DFT results

With r2SCAN with HSE06 band edges, we obtain for Va_Se in Sr₂Bi₂O₂Se₃ in C2/m, No. 12 (site 4i at 0.37 0 0.29, in the growth that favours it most) (remark: further charges may be stable) a formation energy with Fermi level at valence band top (charge +2) of -0.33 eV, a formation energy with Fermi level at valence band top (charge +1) of 0.51 eV and a formation energy with Fermi level at valence band top (charge 0) of 1.28 eV. Calculations on Va_H in C₁₁H₁₃ClN₂O₂ in P2₁, No. 4 (site 2a at 0.18 0.02 0.57, in equilibrium with the phases into which the crystal would decompose) with r2SCAN+rVV10 with HSE06 band edges (remark: further charges may be stable) yield a formation energy with Fermi level in mid gap of 1.33 eV. Calculations on a (110)-oriented CsSbF₄ surface in Pbam, No. 55 (terminated by Cs over F, from the bulk band edges) with hybrid DFT (HSE06) yield an electron affinity of 0.72 eV. Calculations on In migration by the vacancy mechanism in Si (diamond-cubic, on Si's site, paired with a vacancy of Si, charge 0, unpaired electrons: 1) with DFT (r2SCAN) (remark: this method missed its lab check) yield a migration barrier (in all three dimensions) of 2.35 eV. With hybrid DFT (HSE06), we obtain for Oᵢ in ordered Sr₀.₅Ca₀.₅O in I4₁/amd, No. 141 (remark: further charges may be stable) a transition level above valence band (0/-2) of 3.25 eV and a transition level below conduction band (0/-2) of 1.77 eV. With DFT (r2SCAN), we obtain for Li migration by the interstitial mechanism in HfZrO4 (ordered ferroelectric, charge +1) (remark: this method missed its lab check) a migration barrier (along [1 0 0]) of 1.18 eV. With hybrid DFT (HSE06), we obtain for a (121)-oriented Cu₂(OH)₃Cl surface in P2₁/m, No. 11 (terminated by 3 O over H₃Cl, from the bulk band edges) an ionization energy of 7.10 eV. Calculations on a (111)-oriented Mg₆Bi₂PN surface in Fm3̄m, No. 225 (terminated by a half layer of P over Bi) with DFT (r2SCAN) yield a surface energy of 1.01 J/m2. Calculations on a self-trapped hole in scheelite LuNbO4 in I41/a with DFT (r2SCAN) yield a trapping energy of 0.35 eV, a level above valence band of 1.39 eV, a distortion energy of 1.04 eV and a hopping barrier of 0.07 eV. With DFT (r2SCAN), we obtain for a (110)-oriented CaAu₄Si₂ surface in Cmmm, No. 65 (terminated by Ca over Au) a work function of 2.91 eV. With r2SCAN+rVV10 with HSE06 band edges, we obtain for Seᵢ in ordered Hg₀.₅Zn₀.₅Se in Pna2₁, No. 33 (in the growth that favours it most) a formation energy with Fermi level in mid gap of 1.53 eV. Calculations on the (10-11) surface of Ba3Rh2RuO9 in R3m (ending in Ba over O, 2 O and Ru) with DFT (r2SCAN) yield a work function of 3.80 eV. With r2SCAN with HSE06 band edges, we obtain for Naᵢ in NaZnPO₄ in P2₁/c, No. 14 (in the growth that favours it most) (remark: further charges may be stable) a formation energy with Fermi level at valence band top (charge +1) of -3.49 eV and a formation energy with Fermi level at valence band top (charge 0) of 1.60 eV. Calculations on a dilute Ge solute in tetragonal Mo5Si3 in I4/mcm with DFT (r2SCAN) (remark: it replaces Si; with a chemical potential of -0.75 eV for the replaced atom) yield a heat of solution from its element of 0.00 eV. Calculations on Va_O in BaTi₄O₉ in Pmmn, No. 59 (site 4e at 0.25 0.6 0.94, in the growth that favours it most) with r2SCAN with HSE06 band edges (remark: further charges may be stable) yield a formation energy with Fermi level in mid gap of -1.29 eV. Calculations on a (110)-oriented EuPdGa₃ surface in Cmcm, No. 63 (terminated by Ga over 2 Ga) with DFT (r2SCAN) yield a surface energy of 1.03 J/m2.